DFT results

crystal, symmetry, functional, unit-cell edge length a [Å], c [Å], crystal density [g/cm³], avg. NN distance rNN [Å], d_min(O–first shell) [Å], longest O–neighbour distance in the first coordination sphere [Å]
tetragonal TiZrBa2O6, No. 123, r2SCAN, 4.118, 8.165, 6.114, 2.180, 1.942, 2.141